r2SCAN meta-GGA predicts that substitutional Sb on Si sites at the (114)[1-10] symmetric tilt grain boundary of C11b-MoSi2 (replacing silicon 3.5 Å from the grain-boundary plane, one solute atom for every 0.81 nm²) (remark: not checked against measurements) has a segregation energy relative to a substitutional site in bulk MoSi2 (negative = favorable segregation) of -0.11 eV.